Simulation summary

When Sn2BiNbO6 [Amm2] is calculated with MACE-MPA-0 (machine-learned potential), the mean atomic volume is 17 Å³/atom.

We ran PET-OMat-S (machine-learned potential) on ordered W0.5Mo0.5O3 [Pmm2] and found that its mean atomic volume is 14 Å³/atom.

When TiSi2 [Fm-3m] is calculated with PBEsol, the ρ is 3.408 g/cm3, the mean nearest-neighbour distance is 2.544 Å, the lattice parameter a is 5.875 Å and the average distance from the Ti site to its 8 nearest neighbors is 2.544 Å. In experiments on TiSi2 (orthorhombic, Fddd), the density is 4150 kg/m³.

We ran LDA+U on MnZnOS [P3m1] (-2.25% uniaxial strain along [0001]) and found that its net magnetic moment μ is 1.2 μB per atom.